Calculated properties

FePd4Au [Pmmm] was studied in BLYP, where its average DOS within approximately ±0.4 eV of the Fermi level equals 0.950 states/eV per atom, its spin polarization ratio near the Fermi energy equals -29.15 % and its highest spin magnetic moment among all atomic sites equals 3.143 Bohr magnetons. tetragonal Ni3Sn [I4/mmm, #139] was studied in DFT (r2SCAN), where its average DOS within approximately ±0.4 eV of the Fermi level equals 0.904 states/eV per atom.